DFT results

r2SCAN-D4//ωB97X-D3(BJ) predicts that OsO⁺ formation from gas-phase OsOCl (e⁻ + OsOCl → OsO⁺ + Cl + 2e⁻) (remark: not checked against measurements; a ground state's spin is unsure) has a thermochemical threshold at 0 K of 13.54 eV. B2GP-PLYP-D3(BJ)//ωB97X-D3(BJ) gives the gas-phase dissociative electron attachment e⁻ + SnMe3I → SnMe2I⁻ + CH3 (remark: not checked against measurements) a thermochemical threshold at 0 K of 0.38 eV. CCSD(T)//ωB97X-D3(BJ) gives the gas-phase dissociative ionization e⁻ + RhClBr2 → RhClBr + Br⁺ + 2 e⁻ (remark: not checked against measurements; a ground state's spin is unsure) a thermochemical threshold at 0 K of 13.44 eV. CCSD(T)//ωB97X-D3(BJ) gives the gas-phase dissociative electron attachment e⁻ + CH2Ph → Ph + CH2⁻ (parent molecule: benzyl radical) (remark: not checked against measurements) a thermochemical threshold at 0 K of 4.60 eV.